Calculated properties

crystal; space group; system; theory; theoretical band gap [eV]
Ni3Co7; C2/m, #12; -; PBEsol; 0.00
KTlCdZrS4; I222; -; HSE06; 3.43
C6I2N4S2; P21/c; at 6 GPa; LDA; 0.21
Ag4CuAl5; P4/mmm, #123; -; WC; 0.00